Simulation summary

ZrVIr (#38) by DFT-r2SCAN => CIE L* 81, CIELAB a* 0.00, b* (CIELAB color) 3, CIE 1976 a,b chroma 3